First-principles data

Y₃Zr₂N₄ (P-3m1); r2SCAN+rVV10; Y 4d projected DOS at the Fermi level (states/eV per Y atom) 0.30; Zr 4d projected DOS at the Fermi level (states/eV per Zr atom) 0.37; N 2p projected DOS at the Fermi level (states/eV per N atom) 0.054
CaMn₂Bi₂ (P2₁/m); r²SCAN; hole effective mass along the b axis 0.23 mₑ; effective mass of holes in the c direction 0.82 mₑ; m_h* (⊥ bc plane) 2.6 mₑ
Gd₅Sn₃ (P6₃/mcm); r²SCAN; electric field gradient V_zz at Sn 9.08 ×10²¹ V/m²; tin electric field gradient (EFG) asymmetry parameter 0.18
Sr₂RhPd₄Sn₃ (P-4m2); r²SCAN; real relative permittivity (n² − k²) at 633 nm -8.1; imaginary permittivity ε″ at 633 nm 13
SrFeSn₃ (I4mm); r²SCAN; bulk modulus B_0 50 GPa
Ba₅Bi₃O₁₁ (Amm2); r²SCAN; mass density 7.05 g/cm³
Cs₂KPuBr₆ (Fm-3m); r2SCAN+rVV10; splitting between the top valence band and the next same-spin band 0.23 eV; energy spacing ΔE between the α- and β-spin valence-band tops 1.95 eV
LaCr₄Al₈ (I4/mmm); r²SCAN; electronic DOS at the Fermi energy 0.27 per eV per atom
Sr₂NiCuSn₄ (Amm2); r²SCAN; mean Bader effective charge Q_B of Sr 1.38 e; mean Bader effective charge Q_B of Ni -0.59 e; mean Bader effective charge Q_B of Cu -0.47 e; mean Bader effective charge Q_B of Sn -0.43 e
LiScPdIn (F-43m); r²SCAN; enthalpy of formation -0.68 eV per atom
BiCm₃Sn₄O₁₄ (R-3m); r²SCAN; mean Bader atomic volume of bismuth 17.4 Å³; mean Bader volume per curium atom 17.0 Å³; mean Bader atomic volume of tin 10.1 Å³; mean Bader atomic volume of oxygen 13.5 Å³
Ca₂Rh₄PdSb₃ (P-4m2); r²SCAN; absolute value of eQV_zz/h at the palladium nucleus 24.6 MHz; highest-frequency Pd NQR line 7.38 MHz
Ag₂V₂O₇ (C2/m); HSE06; theoretical E_g 1.88 eV
CsErTa6Cl18 (P-31c); r2SCAN+rVV10; mean Bader effective charge Q_B of Cs 0.91 e; mean Bader effective charge Q_B of Er 2.15 e; mean Bader effective charge Q_B of Ta 1.43 e; mean Bader effective charge Q_B of Cl -0.65 e
CrMoF₆ (R-3); r2SCAN+U; average electron effective mass 1.90 mₑ
Ba₂RhAgGa (P4/nmm); r²SCAN; bulk modulus B_0 23 GPa